Simulation summary

Task: estimate the r²SCAN+rVV10 result for 1L-MoS2 after S → O exchange of 5.7 S per nm² (1.40 nm² slab cell) (remark: from a provisional projection).
Answer: average O–Mo ICOHP of added O bonded to 3 Mo -3.62 eV and ⟨ICOBI⟩(O–Mo), added O, CN_Mo = 3 0.55